First-principles data

CaEuSnCl6 [P3m1] by the free ion's multiplets -> effective paramagnetic moment μ_eff of the isolated f-electron ion at room temperature 7.9 μ_B
EuB6 [Pm-3m] by the free ion's multiplets -> effective paramagnetic moment μ_eff of the isolated f-electron ion at room temperature 7.9 μ_B
Cs2NaCeCl6 [Fm-3m] by the free ion's multiplets -> effective paramagnetic moment μ_eff of the isolated f-electron ion at room temperature 2.6 μ_B
PrPt4B [P6/mmm] by the free ion's multiplets -> effective paramagnetic moment μ_eff of the isolated f-electron ion at room temperature 3.6 μ_B
CeP5 [P21/m] by the free ion's multiplets -> effective paramagnetic moment μ_eff of the isolated f-electron ion at room temperature 2.6 μ_B